Simulation summary

compound & symmetry & theory & remark & E$_{mix}$ (ref. TiMn$_2$O$_6$ and TiCr$_2$O$_6$, both P$\bar{3}$1m) [meV atom⁻¹] \\
\hline
CrMnTiO$_6$ & P312, No. 149 & MS2 & not the ground state; doubtful: it includes the strain energy of another functional's geometry & 9.672 \\